Calculated properties

W3Te4 in R-3, #148 / r2SCAN+rVV10 / W 5d orbital occupancy per atom: 5.1 / EF-referenced center of mass of the occupied W 5d partial DOS: -2.47 eV / Te 5s orbital occupancy per atom: 1.8 / EF-referenced center of mass of the occupied Te 5s partial DOS: -11.39 eV / Te 5p orbital occupancy per atom: 4.2 / EF-referenced center of mass of the occupied Te 5p partial DOS: -3.06 eV